## triclinic Gd3CuO6 (space group P-1), element: Cu
PBEsol+U+V (U and V by linear response) results
band gap calculated with PBEsol+U+V: 0.86 eV